1. YVOSe2 (space group C2/m), ferromagnetic (001) planes stacked antiferromagnetically: r2SCAN meta-GGA net moment 0.01 μB/atom
2. CoNi4Al5 (space group P3m1), at 4 GPa: DFT (PBEsol) lattice constant a 2.683 Å, lattice constant c 19.50 Å, density 5.858 g/cm³, mean distance to the nearest neighbour 2.403 Å, shortest distance from Ni to its first shell of neighbours 2.385 Å, longest distance from Ni to its first shell of neighbours 2.683 Å
3. W2HfS5Te (space group Cm): r²SCAN+rVV10 (remark: doubtful: it includes the strain energy of another functional's geometry) energy of formation -0.98 eV/atom
4. Be3Mg3SeTe5 (space group P3m1): DFT-LDA (remark: doubtful: it includes the strain energy of another functional's geometry) energy of formation -0.60 eV/atom